## zinc-blende GaP [F-43m], Hg on Ga's site, charge 0, spin 1/2, about Cs symmetry, nucleus: Hg with 4 P at 2.47 to 2.54 Å, part of the defect, 2.54 Å from the atom with the most spin
HSE06 results
remark: probably depends on the cell's size; sensitive to the k-mesh; the isotropic part lacks core polarization
Hg-199 hyperfine principal value with the smallest modulus: -292 MHz
¹⁹⁹Hg principal hyperfine constant A2 (middle in magnitude): -483 MHz
largest-magnitude principal value of the ¹⁹⁹Hg hyperfine tensor: -496 MHz